Relaxed structures from a DFT study of RuH2(PF3)4 adsorbed on Al-terminated RuAl(100) precovered with 4.3 C2H5 per nm²

They can include metastable forms and reference structures, such as a clean host or a free molecule. Learned potentials proposed many of the starting structures, and made any amorphous part.

A slab (Al72C14F12H37P4Ru55), relaxed in rev-vdW-DF2 with the first 72 atoms held:
194
Lattice="12.6974 0 0 0 12.6974 0 0 0 32.5" pbc="T T F"
Al 0 0 6
Al 4.233 0 6
Al 8.465 0 6
Al 2.116 2.116 6
Al 6.349 2.116 6
Al 10.581 2.116 6
Al 0 4.233 6
Al 4.233 4.233 6
Al 8.465 4.233 6
Al 2.116 6.349 6
Al 6.349 6.349 6
Al 10.581 6.349 6
Al 0 8.465 6
Al 4.233 8.465 6
Al 8.465 8.465 6
Al 2.116 10.581 6
Al 6.349 10.581 6
Al 10.581 10.581 6
Ru 2.116 0 7.496
Ru 6.349 0 7.496
Ru 10.581 0 7.496
Ru 0 2.116 7.496
Ru 4.233 2.116 7.496
Ru 8.465 2.116 7.496
Ru 2.116 4.233 7.496
Ru 6.349 4.233 7.496
Ru 10.581 4.233 7.496
Ru 0 6.349 7.496
Ru 4.233 6.349 7.496
Ru 8.465 6.349 7.496
Ru 2.116 8.465 7.496
Ru 6.349 8.465 7.496
Ru 10.581 8.465 7.496
Ru 0 10.581 7.496
Ru 4.233 10.581 7.496
Ru 8.465 10.581 7.496
Al 0 0 8.993
Al 4.233 0 8.993
Al 8.465 0 8.993
Al 2.116 2.116 8.993
Al 6.349 2.116 8.993
Al 10.581 2.116 8.993
Al 0 4.233 8.993
Al 4.233 4.233 8.993
Al 8.465 4.233 8.993
Al 2.116 6.349 8.993
Al 6.349 6.349 8.993
Al 10.581 6.349 8.993
Al 0 8.465 8.993
Al 4.233 8.465 8.993
Al 8.465 8.465 8.993
Al 2.116 10.581 8.993
Al 6.349 10.581 8.993
Al 10.581 10.581 8.993
Ru 2.116 0 10.489
Ru 6.349 0 10.489
Ru 10.581 0 10.489
Ru 0 2.116 10.489
Ru 4.233 2.116 10.489
Ru 8.465 2.116 10.489
Ru 2.116 4.233 10.489
Ru 6.349 4.233 10.489
Ru 10.581 4.233 10.489
Ru 0 6.349 10.489
Ru 4.233 6.349 10.489
Ru 8.465 6.349 10.489
Ru 2.116 8.465 10.489
Ru 6.349 8.465 10.489
Ru 10.581 8.465 10.489
Ru 0 10.581 10.489
Ru 4.233 10.581 10.489
Ru 8.465 10.581 10.489
Al 8.455 8.468 11.946
Al 10.585 10.583 11.947
Al 0.005 0.015 11.956
Al 4.236 0.007 11.974
Al 8.451 0.003 11.952
Al 2.114 2.132 11.976
Al 6.348 2.121 11.99
Al 10.58 2.109 11.971
Al 0.001 4.23 11.975
Al 4.221 4.245 11.991
Al 8.463 4.229 11.953
Al 2.143 6.348 11.995
Al 6.331 6.335 11.983
Al 10.594 6.342 11.958
Al 0.011 8.455 11.962
Al 4.232 8.462 11.979
Al 2.112 10.568 11.952
Al 6.348 10.58 11.958
Ru 2.136 0.002 13.489
Ru 6.31 0.025 13.537
Ru 10.582 0.015 13.497
Ru 4.259 2.092 13.54
Ru 8.468 2.114 13.497
Ru 6.35 4.228 13.529
Ru 10.597 4.182 13.513
Ru 2.076 4.264 13.536
Ru 0.031 6.324 13.516
Ru 8.45 6.352 13.463
Ru 2.16 8.437 13.538
Ru 6.313 8.43 13.528
Ru 10.581 8.474 13.522
Ru 4.23 10.585 13.483
Ru 8.472 10.58 13.482
Ru 12.693 10.579 13.5
Ru 12.653 2.149 13.552
Ru 4.264 6.405 13.589
Al 0.021 0.018 14.735
Al 8.441 -0.001 14.729
Al 8.483 4.233 14.744
Al 10.581 6.322 14.707
Al 0.029 8.44 14.748
Al 8.434 8.458 14.738
Al 2.122 10.57 14.74
Al 6.347 10.579 14.729
Al 2.111 2.138 14.755
Al 4.218 4.24 14.764
Al 10.579 10.611 14.774
Al 6.357 2.129 15.072
Al 10.536 2.076 15.096
Al 12.662 4.242 15.068
Al 2.147 6.344 15.059
Al 6.397 6.316 15.072
Al 4.248 8.524 15.118
Al 4.209 12.681 15.051
H 9.592 0.625 16.899
H 5.198 9.936 16.921
C 10.363 1.419 17.038
H 7.923 4.328 16.979
C 12.237 4.308 17.034
H 9.072 5.695 17.017
C 6.961 6.304 17.032
C 3.881 12.677 17.043
H 1.865 0.817 17.096
C 6.696 2.001 17.055
H 7.767 2.253 17.13
H 11.196 3.955 17.122
C 2.155 6.395 17.059
C 4.606 9.003 17.073
H 11.288 0.824 17.195
H 3.147 2.048 17.177
H 6.656 0.93 17.326
H 3.492 4.665 17.311
H 12.188 5.375 17.323
H 7.272 7.335 17.285
H 2.158 7.459 17.334
H 3.504 11.678 17.316
C 8.095 5.35 17.392
H 1.2 6.006 17.427
C 2.871 1.025 17.505
H 5.336 8.288 17.484
H 4.829 0.098 17.594
H 4.251 6.235 17.61
H 5.764 3.868 17.748
C 3.315 5.677 17.738
H 6.105 6.092 17.69
H 2.607 9.711 17.709
H 0.351 2.441 17.8
H 10.45 10.851 17.823
H 1.495 3.785 17.878
F 12.355 8.352 17.894
F 0.518 11.51 17.872
C 0.434 3.523 17.993
F 7.641 11.194 17.994
C 5.914 2.828 18.081
F 10.113 7.584 18.109
C 3.54 9.299 18.138
H 9.341 3.016 18.175
C 10.029 2.174 18.332
H 4.916 2.41 18.265
H 8.217 5.186 18.477
H 2.746 1.088 18.602
H 3.26 8.389 18.687
H 10.929 2.581 18.809
H 3.167 5.517 18.822
P 11.136 8.491 18.898
H 3.893 10.028 18.887
H 9.548 1.511 19.073
H 6.425 2.877 19.06
H 0.179 3.682 19.057
F 7.51 9.113 19.141
P 8.277 10.482 19.241
P 12.525 11.502 19.289
Ru 10.498 10.574 19.459
F 12.688 0.322 19.641
H 10.004 12.141 19.556
F 11.609 7.419 19.952
F 1.04 10.943 20.123
F 7.403 11.155 20.358
P 10.502 10.368 21.71
F 9.471 9.384 22.387
F 11.805 9.864 22.438
F 10.22 11.632 22.604
